formula, space group, theory, "height above the crystal of the lowest other structure that a search finds, as a learned potential, and not DFT, relaxes both [meV per atom]"
LiMn2Si2Te6, R-3, a learned potential, 29
LiMgCuAl, "F-43m, #216", a learned potential, 22
Y3Ni, "Pnma, #62", a learned potential, 17
Au2Al3Si, "Pn-3m, #224", a learned potential, -20